Calculated properties

| compound | method | remark | electronic dielectric constant | ε(0) |
|---|---|---|---|---|
| amorphous Sb27Ge17Te50Se6 | r2SCAN+rVV10 | a learned potential made the glass | 16.9 | 34.4 |